Calculated properties

Tl2SrO2 (space group R-3m, #166) / the study of doping limits (r2SCAN+rVV10, against HSE06's band edges) / p-type Fermi level limit above E_v: 0.50 eV / E_C − E_F at the n-type doping limit: 0.06 eV / lower of the n-type and p-type doping limits: 0.06 eV
Ga2Ge2O7 (space group C2/c, #15), H_i center / r2SCAN, against HSE06's band edges / position of the defect's donor level below E_CBM: 0.39 eV / distance of the deepest charge transition level from the closer band edge: 0.39 eV / formation energy of interstitial H⁺ with the Fermi level at the valence band maximum (H2 gas reference): -2.80 eV
NaSrHfTaO6 (space group P2_1, #4) / HSE06 hybrid DFT / theoretical smallest valence-to-conduction band separation at the same k-point: 5.10 eV / density: 7.33 g/cm³
PaCo (space group Cmcm, #63) / r2SCAN meta-GGA / formation enthalpy: -0.2 eV/atom
Ni4In2RhRuO12 (space group R3, #146) / r2SCANh / formation enthalpy: -1.3 eV/atom
Rb5Gd2Sc3O10 (space group P2/c, #13) / r2SCAN+U ΔSCF, scaled to measurement / estimated lowest 4f→5d absorption energy of Ce³⁺: 1.90 eV
Cs2Ir2PtGe3 (010) surface (space group Cmcm, #63) / DFT (PBEsol) / electron work function: 1.3 eV
Cs2Cd6Te7 (space group P42nm), (100) surface / r2SCAN+rVV10 / ionization energy: 4.7 eV
La3Co4Si2B2Br (space group Amm2, #38) / r2SCAN meta-GGA / density: 6.32 g/cm³ / energy relative to competing phases: 47 meV/atom / atomisation energy per atom: 5.19 eV/atom / DOS at the Fermi level: 0.50 per eV per atom
dicopper antimonide (001) surface (space group P4/nmm, #129) / the study of adsorption in HSE06 (starting from r2SCAN's structures) / energy of hydrogen adsorption with the Heyd–Scuseria–Ernzerhof (HSE06) functional: 0.60 eV / CO adsorption energy (HSE06): -0.43 eV / ΔE_ads(H) − ΔE_ads(CO) (HSE06): 1.03 eV
uranium borocarbide (space group Cmcm, #63) / r2SCAN meta-GGA / density: 11.88 g/cm³ / energy relative to competing phases: -40 meV/atom / atomisation energy per atom: 6.94 eV/atom / DOS at the Fermi level: 0.54 per eV per atom
Ba2SnTe3 (space group P2_1/c, #14) / HSE06 hybrid DFT / theoretical smallest valence-to-conduction band separation at the same k-point: 2.00 eV / theoretical band gap including spin-orbit coupling: 1.90 eV / density: 5.13 g/cm³ / energy relative to competing phases: 34 meV/atom